{"compound": "CsKIn2Sb8", "space_group": "P2", "system": "temperature: 600, bands: hse06, carriers: electrons, doping: 19", "method": "perturbation theory (r²SCAN)", "electronic relative permittivity ε_el provided to AMSET": 10.7}
{"compound": "Na2Nd2TbTe2Se3", "space_group": "R3m", "method": "r²SCAN", "rigidity modulus [GPa]": 25, "modulus of elasticity [GPa]": 63}
{"compound": "LiNi4H5", "space_group": "I4/m", "method": "r²SCAN", "density ρ [g/cm³]": 6.52, "decomposition energy (negative if stable) [meV atom⁻¹]": 40, "cohesive energy [eV atom⁻¹]": 3.30, "density of states at the Fermi level [per eV per atom]": 0.34}
{"compound": "FeAlBP3O12", "space_group": "P-3", "system": "temperature: 300", "method": "Boltzmann equation in the hybrid HSE06", "remark": "without scattering by spins", "average κ_L at 300 K (HSE06, BTE) [W/(m K)]": 5.62}
{"compound": "Cs2Cu2GeSe4", "space_group": "Fddd", "system": "temperature: 300", "method": "Boltzmann equation in PET-MAD, on a structure that the potential relaxed and DFT didn't", "average lattice thermal conductivity at 300 K from the Boltzmann transport equation with a machine-learned potential [W/(m K)]": 0.46, "BTE-calculated κ_latt in the direction of easiest heat flow at 300 K (ML interatomic potential) [W/(m K)]": 0.71, "lattice contribution to the thermal conductivity at 300 K, minimized over direction (Boltzmann equation, ML interatomic potential) [W/(m K)]": 0.32, "max/min LTC anisotropy at 300 K (MLIP-BTE)": 2.20, "isotropic average of κ_l at 300 K in the absence of isotopic disorder (MLFF-based Boltzmann transport calculation) [W/(m K)]": 0.47, "avg. phonon linewidth/frequency (300 K, BTE, ML potential) [%]": 4.88}
{"compound": "MnSi6C5N2", "space_group": "Cmc2_1", "method": "r²SCAN", "magnetic moment [Bohr magnetons per atom]": 0.00}
{"compound": "Y4Cr2NbSbO14", "space_group": "C2/m", "method": "r²SCAN+U", "volume [Å³ per atom]": 12.0}
{"compound": "BaS8", "space_group": "C2", "method": "r²SCAN", "bulk modulus B [GPa]": 14}